Compound	Space group	System	Theory	Remark	Surface energy [J/m2]	experiment
marcasite-type nickel diarsenide(100) surface	-	7.0 Å film	DFT-PBE	-	1.19	-
W3Ge2Si4(100) surface	Fmm2, no. 42	9.2 Å film	DFT-PBE	-	2.01	-
MnP-type nickel monosilicide(100) surface	-	10.4 Å film	DFT (r2SCAN)	-	2.33	-
strontium disilicide (SrSi2)	I41/amd, no. 141	(110) face, 4.6 Å film	DFT (LDA)	-	0.82	-
alpha-titanium(0001) surface	P63/mmc, no. 194	6.8 Å film	DFT (LDA)	-	2.26	Ti (P63/mmc): mean surface energy = 1.7 J/m²
GaBP2(11-20) surface	P3m1, no. 156	3.5 Å film	WC	doubtful: it includes the strain energy of another functional's geometry	0.60	-
ordered In0.5Al0.5Sb(11-20) surface	P3m1, no. 156	8.9 Å film	DFT (LDA)	doubtful: it includes the strain energy of another functional's geometry	0.52	-
Ba2TiMnSb4(100) surface	I-4m2, no. 119	8.9 Å film	DFT-PBE	doubtful	0.48	-
BaCo2As2(101) surface	I4/mmm, no. 139	3.7 Å film	PW91	doubtful: it includes the strain energy of another functional's geometry	1.05	-
ordered Mg0.5Zn0.5Te(11-20) surface	R3m, no. 160	8.8 Å film	DFT (r2SCAN)	-	0.33	-
CsTlClBr(110) surface	P4mm, no. 99	13.7 Å film	DFT-PBE	-	0.06	-
CoNiSi4(11-20) surface	R-3m, no. 166	5.6 Å film	DFT-PBE	doubtful: it includes the strain energy of another functional's geometry	1.55	-
zircon-type hafnium(IV) silicate(110) surface	-	4.6 Å film	DFT-PBEsol	-	1.38	-
dhcp elemental potassium(10-10) surface	-	8.2 Å film	DFT-PBEsol	doubtful: it includes the strain energy of another functional's geometry	0.13	K (bcc, Im-3m): mean surface energy = 0.149 J/m²
Cd3HgS2Se2(010) surface	Cm, no. 8	4.3 Å film	PET-OMAD-S+D3(BJ) (machine-learned potential)	-	0.48	-
Zr2NbCN2(010) surface	Imm2, no. 44	6.8 Å film	optB88-vdW	doubtful: it includes the strain energy of another functional's geometry	1.67	-
bismuth thioiodide (BiSI)	Pnma, no. 62	(010) face, 4.2 Å film	DFT-PBE	-	0.13	-
CoNiGeSi(001) surface	P21/m, no. 11	17.5 Å film	DFT (r2SCAN)	doubtful: it includes the strain energy of another functional's geometry	1.83	-
BiSeI	Pnma	(010) surface, 8.4 Å film	DFT (LDA)	doubtful: it includes the strain energy of another functional's geometry	0.32	-
BaAg2As2(100) surface	I4/mmm, no. 139	6.7 Å film	PET-MAD-S 1.6 (machine-learned potential)	-	0.83	-
TaNbC(11-20) surface	P3m1, no. 156	4.7 Å film	DFT-PBE	-	3.17	-
PtNiSi2	Pmc21	(010) surface, 11.7 Å film	MACE-MPA-0 (machine-learned potential)	-	1.78	-
AlCu	P-6m2	(11-20) surface, 8.3 Å film	DFT-PBEsol	-	1.28	-
GaAl2N2As(100) surface	I-4m2, no. 119	8.4 Å film	DFT (LDA)	-	1.02	-
Ge2N2O(010) surface	Cmc21, no. 36	11.7 Å film	DFT-PBEsol	doubtful: it includes the strain energy of another functional's geometry	1.57	-
MoCr2Ge6(001) surface	C222, no. 21	13.4 Å film	MACE-MPA-0 (machine-learned potential)	-	0.77	-
TiSnS4	Imma	(110) surface, 10.2 Å film	DFT-PBEsol	-	0.35	-
Na3As-type trisodium antimonide(10-11) surface	-	8.3 Å film	DFT-PBEsol	-	0.39	-
YAlSi(110) surface	Cmcm, no. 63	3.7 Å film	PET-OMat-S (machine-learned potential)	-	1.30	-
elemental sodium (Na)	Pm-3n, no. 223	(001) face, 7.5 Å film	DFT-PBE	-	0.22	Na (Im-3m): mean surface energy = 0.28 J/m²
CoFe(110) surface	Pm-3m, no. 221	11.7 Å film	MEAM (force field)	-	2.47	-
TiGeSi(110) surface	F222, no. 22	6.4 Å film	DFT (LDA)	doubtful: it includes the strain energy of another functional's geometry	1.82	-